DFT results

hybrid DFT (HSE06) run on forsterite (magnesium orthosilicate) finished: lattice thermal conductivity in its best direction at 300 K by the Boltzmann equation in HSE06 = 12.17 W/(m K)
hybrid DFT (HSE06) run on BeZnSi2As4 (I-42m) finished: lattice thermal conductivity in its best direction at 300 K by the Boltzmann equation in HSE06 = 45.55 W/(m K)
hybrid DFT (HSE06) run on Ag3Cu3P2S8 (P1), temperature: 300 finished: lattice thermal conductivity in its best direction at 300 K by the Boltzmann equation in HSE06 = 0.75 W/(m K), mean lattice thermal conductivity with one isotope of each element at 300 K by the Boltzmann equation in HSE06 = 0.69 W/(m K), share of the heat-carrying phonons' scattering that is by four-phonon collisions at 300 K by the Boltzmann equation in HSE06 = 20.7 %, free path beyond which half of the heat is carried at 300 K by the Boltzmann equation in HSE06 = 44.0 nm, lattice thermal conductivity along a at 300 K by the Boltzmann equation in HSE06 = 0.72 W/(m K), lattice thermal conductivity along b at 300 K by the Boltzmann equation in HSE06 = 0.62 W/(m K)
hybrid DFT (HSE06) run on 10H-zinc sulfide finished: lattice thermal conductivity in its best direction at 300 K by the Boltzmann equation in HSE06 = 29.93 W/(m K)
hybrid DFT (HSE06) run on B4C (Cm) finished: lattice thermal conductivity in its best direction at 300 K by the Boltzmann equation in HSE06 = 190.06 W/(m K)
hybrid DFT (HSE06) run on BaNi2(AsO4)2 (R-3), temperature: 300 (remark: without scattering by spins) finished: lattice thermal conductivity in its best direction at 300 K by the Boltzmann equation in HSE06 = 2.77 W/(m K), mean lattice thermal conductivity with one isotope of each element at 300 K by the Boltzmann equation in HSE06 = 2.26 W/(m K), lattice thermal conductivity along a at 300 K by the Boltzmann equation in HSE06 = 2.77 W/(m K), lattice thermal conductivity along b at 300 K by the Boltzmann equation in HSE06 = 2.77 W/(m K), lattice thermal conductivity along c at 300 K by the Boltzmann equation in HSE06 = 1.21 W/(m K)
hybrid DFT (HSE06) run on ordered In0.5Al0.5Sb (R3m) finished: lattice thermal conductivity in its best direction at 300 K by the Boltzmann equation in HSE06 = 20.64 W/(m K)
hybrid DFT (HSE06) run on zinc cyanamide (ZnCN2) (I-42d), temperature: 300 finished: lattice thermal conductivity in its best direction at 300 K by the Boltzmann equation in HSE06 = 8.00 W/(m K), mean lattice thermal conductivity with one isotope of each element at 300 K by the Boltzmann equation in HSE06 = 7.72 W/(m K), share of the heat-carrying phonons' scattering that is by four-phonon collisions at 300 K by the Boltzmann equation in HSE06 = 29.2 %, free path beyond which half of the heat is carried at 300 K by the Boltzmann equation in HSE06 = 58.8 nm, lattice thermal conductivity along a at 300 K by the Boltzmann equation in HSE06 = 7.37 W/(m K), lattice thermal conductivity along b at 300 K by the Boltzmann equation in HSE06 = 7.37 W/(m K)